Formula & System & Functional & Remark & Shortest Ti-N distance from the solute [Å] & Shortest Ti-Mo distance from the solute [Å] & Bader charge of the Ti solute [e] & Voronoi volume of the Ti solute [Å³] \\
\hline
Ti segregant at the N-terminated Mo(110)/TiN(111) coincidence interface & minimum-energy site, areal solute density 1/0.98 nm⁻², commensurate 14:13 surface cells, θ = 0.8°, ε(TiN) = 0.2%, -2.7% & r2SCAN meta-GGA & an idealized interface, with no sites tried inside the TiN & 2.03 & 2.71 & 1.53 & 13.2 \\